Simulation summary

Crystal, System, Functional, Result
gaseous C3F6, name: hexafluoropropene, ωB97X-D3(BJ), algebraically smallest Hirshfeld charge of an individual fluorine atom -0.07 e; highest net charge on an individual fluorine atom from Hirshfeld population analysis -0.03 e; algebraically smallest Hirshfeld charge of an individual carbon atom -0.03 e; highest net charge on an individual carbon atom from Hirshfeld population analysis 0.21 e
gaseous CF3OH, name: trifluoromethanol, ωB97X-D3(BJ), algebraically smallest Hirshfeld charge of an individual fluorine atom -0.10 e; highest net charge on an individual fluorine atom from Hirshfeld population analysis -0.07 e; C partial atomic charge (Hirshfeld) 0.27 e; Hirshfeld charge of the OH group 0.00 e